crystal; case; method; remark; result
gas-phase ligand-exchange reaction MoI4 + Zn(C2H5)2 → Mo(C2H5)I3 + Zn(C2H5)I; -; ωB97X-D3(BJ); -; "distance between the newly bonded Mo and C atoms in the first product 2.04 angstrom; MBO(Mo–C) for the new bond in the first product 1.08; Hirshfeld partial charge on the Mo atom of the first product 0.42 e; length of the newly formed Zn–I bond in the second product 2.42 angstrom; Zn-I Mayer BO (bond formed, product 2) 1.10; net charge on Zn in the second product from Hirshfeld population analysis 0.45 e"
gas-phase ligand exchange MoO2(acac)2 + Al(CH3)3 → MoO2(acac)(CH3) + Al(acac)(CH3)2; acac: acetylacetonate; ωB97X-D3(BJ); -; "distance between the newly bonded Mo and C atoms in the first product 2.13 angstrom; MBO(Mo–C) for the new bond in the first product 1.07; Hirshfeld partial charge on the Mo atom of the first product 0.91 e; length of the newly formed Al–O bond in the second product 1.85 angstrom; Al-O Mayer BO (bond formed, product 2) 1.34; net charge on Al in the second product from Hirshfeld population analysis 0.50 e"
transition state of the gas-phase reaction Mo(MeCp)(CO)2(NO) + SiH(OSiH3)3 → MoH(CO)2(NO) + Si(OSiH3)3(cyclo[C(CH3)CHCHCHCH]); "singlet path; second reactant: a molecular model of a hydride; surface modeled: silica"; ωB97X-D3(BJ); -; "distance between the Mo and C atoms of the bond being broken 2.40 angstrom; Mayer bond order of the scissile molybdenum–carbon bond 1.07; distance between the Si and H atoms of the bond being broken 1.59 angstrom; Mayer bond order of the scissile silicon–hydrogen bond 0.48; r_Mo–H (forming bond) 1.82 angstrom; Mo–H Mayer bond order (forming bond) 0.41"
transition state of the gas-phase protolysis MoCp2Cl2 + HCl → MoCpCl3 + CpH; along the singlet reaction coordinate; ωB97X-D3(BJ); spin-contaminated; "distance between the Mo and C atoms of the bond being broken 2.34 angstrom; Mayer bond order of the scissile molybdenum–carbon bond 0.91; distance between the H and Cl atoms of the bond being broken 1.51 angstrom; Mayer bond order of the scissile hydrogen–chlorine bond 0.52; r_Mo–Cl (forming bond) 2.46 angstrom; Mo–Cl Mayer bond order (forming bond) 0.72"